Compound, Space group, Theory, Remark, ω_max(Γ) [1/cm]
PbCdSSe, "R3m, No. 160", DFT-PBE, without LO-TO splitting, 277